First-principles data

MgN<sub>4</sub>WZn<sub>2</sub> (space group I-42m) was studied in DFT-PBEsol (remark: doubtful), where its m<sub>h</sub>* (harmonic average over directions) equals 0.881 m_0. Fe<sub>4</sub>Pt (space group I4/m) was studied in DFT-PBEsol, where its average DOS within approximately ±0.4 eV of the Fermi level equals 0.836 states/eV per atom, its spin polarisation of the electronic states near the Fermi level equals -22.56 % and its largest atomic spin magnetic moment equals 2.663 μB. IrPt2Al4 (space group C2/m) was studied in vdW-DF-C09, where its average DOS within approximately ±0.4 eV of the Fermi level equals 0.144 states/eV per atom. Within hybrid DFT (HSE06), hafnium substituting for zirconium (HfZr) (5-fold site) in N<sub>3</sub>Zr<sub>4</sub> (space group P-1) (1 in 16) (remark: doubtful: it includes the strain energy of another functional's geometry) is found to have a substitution energy of 0.13 eV. ordered Mg<sub>0.5</sub>Cd<sub>0.5</sub>S<sub>0.5</sub>Se<sub>0.5</sub>(110) (space group P4/mmm) (10.9 Å film) was studied in PBEsol+D3(BJ), where its VBM depth below vacuum equals 5.10 eV. Within N12, AlO<sub>6</sub>PbSnTi (space group Pm) is found to have a cell volume per atom of 12.2 Å³ per atom. Within PET-MAD-S 1.6 (machine-learned potential), Br<sub>2</sub>I<sub>2</sub>O<sub>3</sub>W<sub>2</sub> (space group P1) (remark: doubtful: it includes the strain energy of another functional's geometry) is found to have a formation energy referenced to the C2/m phases of W<sub>2</sub>O<sub>3</sub>I<sub>4</sub> and W<sub>2</sub>O<sub>3</sub>Br<sub>4</sub> of -0.122 meV/atom. Within PET-MAD-S 1.6+D3(BJ) (machine-learned potential), Hf<sub>3</sub>S<sub>2</sub>Se<sub>2</sub>Te<sub>2</sub> (space group C2) (remark: without LO-TO splitting) is found to have an ω<sub>max</sub>(Γ) of 304 cm⁻¹. As<sub>2</sub>MgPd<sub>5</sub>Y (space group P4/mmm) was studied in MACE-MPA-0 (machine-learned potential), where its G<sub>H</sub> equals 22.34 GPa, its aggregate Young's modulus Y (VRH) equals 62.52 GPa, its second-order elastic constant C<sub>11</sub> equals 149.1 GPa, its second-order elastic constant C<sub>12</sub> equals 56.50 GPa, its second-order elastic constant C<sub>13</sub> equals 97.78 GPa and its second-order elastic constant C<sub>33</sub> equals 140.1 GPa. A neutral sulfur vacancy (VS) in AgS<sub>2</sub> (space group Pa-3) (24-atom cell) was studied in DFT (r2SCAN), where its average DOS within approximately ±0.4 eV of the Fermi level equals 0.466 states/eV per atom. Within rVV10, In<sub>2</sub>S<sub>2</sub>SeSi (space group P-1) is found to have a softest optical mode frequency at q = 0 (negative if unstable) of 34.66 cm⁻¹. MgTiZn<sub>2</sub>(110) (space group Fm-3m) (8.9 Å film) was studied in hybrid DFT (HSE06) (remark: doubtful: it includes the strain energy of another functional's geometry), where its specific surface energy equals 1.26 J/m². Titanium substituting for tin (TiSn) in Bi<sub>2</sub>CaO<sub>6</sub>Sn (space group R3) (1 in 4) was studied in DFT (LDA), where its substitution energy equals -4.67 eV. A 2D form of CrCu<sub>2</sub>S<sub>4</sub> (space group I-42m) (3 layers) was studied in optB88-vdW, where its CBM depth below vacuum equals 5.25 eV. RuTlTeO6 (space group P312) was studied in DFT (r2SCAN), where its average DOS within approximately ±0.4 eV of the Fermi level equals 0.287 states/eV per atom, its spin polarisation of the electronic states near the Fermi level equals -40.49 % and its largest atomic spin magnetic moment equals 1.257 μB. Within DFT (r2SCAN), a neutral indium vacancy (VIn) (10-fold site) in In<sub>9</sub>Ir<sub>2</sub>Sr (space group P6/mmm) (36-atom cell) is found to have an average DOS within approximately ±0.4 eV of the Fermi level of 0.257 states/eV per atom.